DFT results

We ran HSE06 on Cr on C's site in 4H-SiC (P63mc) (4H polytype, quasi-cubic (k) C site, charge +1, 3 unpaired electrons, Cr relaxed off the site, like an interstitial beside a vacancy) (remark: from a small supercell, whose images affect the defect strongly) and found that its Cr–Si distance for the 3rd nearest Si atom among the neighbors of Cr and of its initial site is 2.19 angstrom, its Cr–Si bond-stretching force constant (3rd closest Si atom among the neighbours of Cr and of its original site) is 13.6 eV/Å², its chromium–silicon separation for the 4th closest Si in the combined coordination environment of Cr and its unrelaxed site is 3.03 angstrom and its k_stretch(Cr–Si) for the 4th closest Si to Cr among those adjacent to it or to its initial site is -1.7 eV/Å².
We ran r2SCAN on a chromium interstitial in Si (silicon) (charge state +1, 5 unpaired electrons) and found that its distance between Cr and its 4 nearest Si neighbours is 2.47 angstrom, its Cr–Si bond-stretching force constant (4 nearest Si neighbours) is 4.9 eV/Å², its chromium–silicon separation for the 5th to 10th closest neighbouring silicon atoms is 2.74 angstrom and its bond-stretching force constant k between Cr and its 5th through 10th closest Si atoms is 1.3 eV/Å².